{"formula": "hydrogen grain-boundary diffusion along the CSL Σ5 (210)[001] symmetric tilt boundary in face-centred cubic rhodium", "xc": "DFT-PBEsol", "remark": "the same calculation in r2SCAN missed its lab check", "barrier to interstitial diffusion of H along [001] [eV]": 0.40, "barrier to interstitial diffusion of H along [1-20] [eV]": 0.50}